First-principles data

- ZnBe2O3 (I-4m2), temperature: 300: r²SCAN lattice thermal conductivity along c at 300 K by the Boltzmann equation in r2SCAN 27.12 W/(m K)